{"compound": "6H-CdI2", "space_group": "P-3m1", "system": "holes", "method": "r²SCAN with spin–orbit coupling", "Seebeck coefficient S at T = 600 K and doping concentration 1e+18 cm⁻³ [μV/K]": 703, "Seebeck coefficient S at T = 600 K and doping concentration 1e+19 cm⁻³ [μV/K]": 505, "Seebeck coefficient S at T = 600 K and doping concentration 1e+20 cm⁻³ [μV/K]": 317, "Seebeck coefficient S at T = 600 K and doping concentration 1e+21 cm⁻³ [μV/K]": 157}
{"compound": "8H-silicon carbide", "system": "at 600 K", "method": "r2SCAN", "cubic anharmonic force as a percentage of the harmonic force at classical thermal displacements": 14, "100 × τ_4ph⁻¹/τ_total⁻¹ for heat-carrying modes": 3, "Wigner coherence term as a percentage of total κL": 1}
{"compound": "BeSnAsP", "space_group": "I2_12_12_1", "system": "at 300 K", "method": "r2SCAN", "phonon thermal conductivity [W/mK]": 25, "lattice thermal conductivity κl in the absence of isotopic disorder [W/mK]": 27, "phonon thermal conductivity κph in grains of size 100 nm [W/mK]": 7.3, "phonon thermal diffusivity Dph [mm²/s]": 15, "ρc_v [MJ/(m³ K)]": 1.67, "heat-capacity-weighted anharmonic phonon linewidth as a percentage of frequency": 0.37}
{"compound": "yttrium chloride", "space_group": "C2/m", "system": "at 300 K", "method": "r²SCAN+rVV10", "frequency ω at which the normalized cumulative κL of 100 nm grains reaches 50% [cm-1]": 37, "frequency ω at which the normalized cumulative κL of 100 nm grains reaches 90% [cm-1]": 111}
{"compound": "tetragonal arsenic pentoxide", "method": "r2SCAN", "max. polar LO freq. [cm-1]": 956}
{"compound": "BaSrTiSe4 (barium strontium titanium selenide)", "space_group": "P2_1/m", "method": "r²SCAN+rVV10 and r²SCAN", "vibrational frequency with the highest IR intensity [cm-1]": 376, "intensity of the strongest IR band [km/mol]": 229, "combined IR intensity of all vibrational modes [km/mol]": 1305, "max. polar LO freq. [cm-1]": 391}
{"compound": "Sc3SbO7", "space_group": "Cmcm", "method": "r2SCAN", "remark": "has imaginary modes", "min. phonon freq. (imag. as negative) [cm-1]": -112, "phonon cutoff frequency [cm-1]": 873}
{"compound": "Ag3P11", "space_group": "Cm", "method": "r2SCAN", "RMS atomic displacement (Ag, a axis, 298 K) [angstrom]": 0.129, "rms displacement u_rms of Ag along [010] at T = 298 K [angstrom]": 0.113, "rms thermal displacement of Ag atoms parallel to c at 298 K [angstrom]": 0.132, "RMS atomic displacement (P, a axis, 298 K) [angstrom]": 0.084, "rms displacement u_rms of P along [010] at T = 298 K [angstrom]": 0.092, "rms thermal displacement of P atoms parallel to c at 298 K [angstrom]": 0.092}